We ran DFT-r2SCAN on Cu5LaSn(10-12) surface (space group P6_3/mmc, #194) and found that its work function Φ is 4.1 eV. When the (01-18) surface of Zr3NbC4 (space group R-3m) is calculated with r²SCAN+rVV10, the work function Φ is 3.8 eV. We ran r²SCAN+rVV10 on GaHf4P(112) surface (space group P4/mcc, #124) and found that its work function Φ is 3.7 eV. When NaS3Sn2(103) surface (space group Immm, #71) is calculated with RPBE, the work function Φ is 4.3 eV.